{"compound": "Ti3BBi", "space_group": "Cmcm", "method": "r2SCAN", "first-neighbor distance r(Ti–B) [Å]": 2.21, "first-neighbor distance r(Ti–Bi) [Å]": 2.89}